With r²SCAN molecular dynamics, we obtain for the recoil ejection of NH from the surface of AlN(10-10) with a single OH on each outermost Al and a single H on each outermost N (kick along the outward normal to the group NH as a whole, which has 3 N-Al bonds to the surface and whose N lies 2.25 Å below the highest atom, 0.93 nm² cell at 0 K, one trajectory after a recoil of 10.84 eV) a magnetic moment within the NH's atomic spheres (at 95.75 fs) of 1.24 μB, a magnetic moment within the NH's atomic spheres (at 124.25 fs) of 1.26 μB and a magnetic moment within the NH's atomic spheres (at 145.25 fs) of 1.26 μB.